Calculated properties

At the r2SCAN+SOC level, the Al3ZnBa (100) surface in I-4m2 (13.4 Å thick film) shows a theoretical band gap of 0.00 eV. According to LAK, lead replacing silicon (site 2 of 2) in BeMgSi2P4 in I-4 (1 out of 10) (remark: doubtful: it includes the strain energy of another functional's geometry) has a substitutional energy of 1.44 eV.